Computed values

According to r²SCAN+rVV10//rev-vdW-DF2, F adatom on Mo(321) (remark: the same calculation in rev-vdW-DF2 missed its lab check on binding energies) has a ΔG_ads (harmonic approximation, 200 °C, 10 Pa) of -4.79 eV, a ΔG_ads (harmonic approximation, 300 °C, 10 Pa) of -4.58 eV and a ΔG_ads (harmonic approximation, 400 °C, 10 Pa) of -4.37 eV.